Simulation summary

Crystal  System  Functional  Result
gas-phase abstraction Rh(Me-amd)(CO)2 + Cl → Rh(CH3NC(CH2)NCH3)(CO)2 + HCl  Me-amd: N,N'-dimethylacetamidinate  ωB97X-D3(BJ)  C-H distance (reacting bond in the first reactant) 1.10 Å; C-H Mayer bond order (reacting bond in the first reactant) 0.94; Hirshfeld charge on the Rh in the first reactant 0.22 e; Hirshfeld charge on the C at the reaction site in the first reactant -0.10 e
adlayer of CH3O on the Al termination of NiAl(100)  lateral cell area: 1.0 nm²  rev-vdW-DF2  work function (1.0 per nm²) 3.78 eV; mean Bader charge per adsorbate (1.0 per nm²) -0.96 e; work function (4.0 per nm²) 2.95 eV; mean Bader charge per adsorbate (4.0 per nm²) -0.96 e; work function (6.0 per nm²) 2.62 eV; mean Bader charge per adsorbate (6.0 per nm²) -0.95 e